Computed values

Compound	Case	Method	Remark	log10 of the equilibrium fractional coverage by the intact molecule at 250 °C, ignoring reactions
a-SiO₂ slab with 4.1 surface OH per nm²	tetrakis(dimethylamido)hafnium adsorbed on a full inhibitor layer of dichlorodimethylsilane (bound by SiMe2Cl2 + H* → SiC2H6Cl* + HCl; 2.8 per nm²), less one molecule per cell,, 1.45 nm² cell, gas at 10 Pa	transition-state theory on HSE06-D3(BJ)//r2SCAN+rVV10	not checked against measurements; one patch of a glass that a learned potential made; the slab has a lower form; with estimated vibrations	-7.3